Computed values

DFT (r2SCAN) gives Rh2B in Pnma (axes b < a < c) an a of 5.285 angstrom, a b-axis lattice constant of 3.817 angstrom and a c of 6.824 angstrom.

r²SCAN+rVV10 predicts that the reaction [C5H7O2]* + Mo(cht)(CO)3 → [C5H7O2]Mo(cht)(CO)2* + CO (Mo(cht)(CO)3 = tricarbonyl(cycloheptatriene)molybdenum) at a full inhibitor layer of acetylacetone (enol) (bound by Hacac + OH* → C5H7O2* + H2O; 3.6 per nm²) on a-Al2O3 (7.2 OH/nm²) (1.11 nm² cell) (remark: not checked against measurements; one patch of a glass that a learned potential made; the separated products may be too high; the slab has a lower form) has a net reaction energy with reactants and products at infinite separation of 1.49 eV.

hybrid DFT (HSE06) predicts that a Si-on-Hf substitution (Si_Hf) in m-hafnia (net spin 1 μB at charge +1 and 0 μB at charge 0) (remark: such energies were too low in their lab check) has a vertical emission energy for radiative electron capture at charge state +1 of 3.36 eV.

rev-vdW-DF2 gives an adlayer of NO on Mo(111) (1.2 nm² cell) (remark: at best metastable in rev-vdW-DF2) an adsorption energy per adsorbate averaged over the adlayer, 6.7 per square nanometre, negative if bound of -3.49 eV.

rev-vdW-DF2 predicts that thiophene adsorbed on bare RuO2(110) (coverage 0.85 per nm², intact) has a shortest bond from adsorbate S to surface Ru of 2.42 angstrom.

ωB97M-V//ωB97X-D3(BJ) gives gaseous W(NO)⁺ (quintet, cation of: nitrosyltungsten) (remark: the triplet is spin-contaminated, so the true gap may differ much; a ground state's spin is unsure) a triplet energy relative to the quintet (without ZPE) of 0.17 eV.

a collision-limit estimate on ωB97M-V//PBE0-D3(BJ) with Lindemann falloff predicts that the gas-phase reaction CH3C(CH2)CCH → CH2CCCH + CH3 (remark: not checked against measurements) has an upper-limit log10 k (k in s⁻¹) at 300 °C with 100 Pa of N2 as bath gas of -15.9.

hybrid DFT (HSE06) predicts that N on O's site in amorphous InGaZnO4 (cooled at 3 K/ps) (at an O site originally bonded to Ga at 1.88 Å, Zn at 2.02 Å, Zn at 2.10 Å, In at 2.29 Å) (remark: a learned potential made the glass; not checked against measurements, and a related check on crystals missed; one site in one model; includes a lasting rearrangement of the glass) has a transition level (+1/-1) above Ev of 2.06 eV.

r²SCAN + T-matrix and Boltzmann transport gives a P-on-C substitution (P_C) in 4H-silicon carbide in P63mc (4H polytype, quasi-cubic (k) C site, charge +1, no free-carrier scattering, 1e20 defects/cm³, 300 K, relaxation-time approximation) (remark: this method missed its lab check on dopants that give free carriers; the defect's scattering is probably a little low) a phonon frequency at 50% cumulative lattice thermal conductivity of 3.9 THz and a phonon mean-free-path threshold below which 50% of heat conduction occurs of 1000 nm.

HSE06 on r²SCAN geometries gives an In atom (bonded to 6 O; to 5 O without the defect; 2.59 Å from the defect) at interstitial H (charge -1; as a hydroxyl; nearest metals Ga at 2.5 Å, In at 2.6 Å, In at 2.9 Å, Ga at 3.0 Å and In at 3.1 Å) in a-In-Ga-O (cation ratio In:Ga = 3:1) (remark: such values missed their lab check, which had only other elements; a learned potential made the glass; metals trap two of the electrons, and in HSE06 such forms are almost never as stable as charge +1; the sign means little, as η is near 1) a QCC C_Q for In-115 of 119 MHz.

hybrid DFT (HSE06) predicts that B on Si's site next to a vacancy of N in beta-Si3N4 in P63/m (charge +1, spin 1/2, on the N site with 3 Si at a mean 1.73 Å, about Cs symmetry, nucleus: Si with 4 N at 1.72 to 1.75 Å, 2.98 Å from the atom with the most spin, mean of 2 alike) (remark: this charge is never the stable one; the isotropic part lacks core polarization) has a smallest-magnitude principal value of the ²⁹Si hyperfine tensor of -7.06 MHz, an intermediate-magnitude principal value of the ²⁹Si hyperfine tensor of -7.23 MHz and a ²⁹Si A-tensor eigenvalue of greatest magnitude of -8.62 MHz.

PBEsol ΔSCF on r²SCAN+rVV10 geometries gives a surface Ta atom (bonded to 5 N, and to O of the adsorbate; 0.7 Å below the adsorbate-free surface's top heavy atom; one of 2 alike) beside intact adsorbed Mo(CO)6 on structurally distorted (100)-oriented cubic TaN with a bare surface (coverage 0.65 per nm²) (remark: its lab check passed, but had no case like this; the thin slab distorts; the surface is metastable, as it has a lower form; the slab is probably too thin, so it may be 0.4 eV off; its calibration, in a metal, may not carry over) a Ta 4f7/2 core-level binding energy (CLBE, Fermi-level reference, aligned to one measured peak) of 23.92 eV.